At the SCAN level, La2Y3Bi4Sb in Imm2 (remark: doubtful: it includes the strain energy of another functional's geometry) shows an energy relative to the composition-weighted average of La5Bi4Sb and Y5Bi4Sb in their Immm forms of 17.85 meV/atom.